Simulation summary

## Sr4GeSe5 (I4)
r2SCAN+rVV10 results
remark: without LO-TO splitting
highest-frequency Γ mode without LO–TO splitting: 190 cm^-1

## SiSF2 (Pnna)
r2SCAN+rVV10 results
remark: has imaginary modes
softest phonon mode frequency (negative if unstable): -26 cm^-1
maximum phonon frequency: 975 cm^-1
maximum longitudinal phonon frequency at the Gamma point: 975 cm^-1